[r²SCAN] monoclinic HfO2 (P21/c), interstitial Au, charge +1 (remark: such values missed their lab check): O 1s binding energy shift relative to defect-free bulk in the initial-state approximation (single atom 3.1 Å from the defect centre) = 0.33 eV, O 1s binding energy shift relative to defect-free bulk in the initial-state approximation (single atom 3.2 Å from the defect centre) = 0.27 eV, O 1s binding energy shift relative to defect-free bulk in the initial-state approximation (single atom 4.3 Å from the defect centre) = 0.37 eV, O 1s binding energy shift relative to defect-free bulk in the initial-state approximation (single atom 4.5 Å from the defect centre) = 0.37 eV
[r²SCAN] α-quartz O2Si, P_O, defect charge of -1 (remark: such values missed their lab check): initial-state O 1s core-level binding energy shift relative to pristine bulk for an atom 3.0 Å from the defect center (3rd highest value among 3 inequivalent site types at that distance) = -1.28 eV, initial-state ΔEB(O 1s) w.r.t. perfect crystal (one atom at r = 3.0 Å from defect center, 2nd highest value of 3 site types at this r) = -1.15 eV, initial-state O 1s core-level binding-energy shift relative to the perfect crystal (single atom 3.0 Å from the defect center, highest value among 3 inequivalent sites at that distance) = -0.88 eV, initial-state O 1s core-level binding energy shift relative to pristine bulk for an atom 3.1 Å from the defect center (3rd highest value among 3 inequivalent site types at that distance) = -1.23 eV, initial-state ΔEB(O 1s) w.r.t. perfect crystal (one atom at r = 3.1 Å from defect center, 2nd highest value of 3 site types at this r) = -0.98 eV, O 1s EB(defective) − EB(pristine), initial state only, 2-atom average for the highest-valued of 3 kinds of site at 3.1 Å from the defect centre = -0.81 eV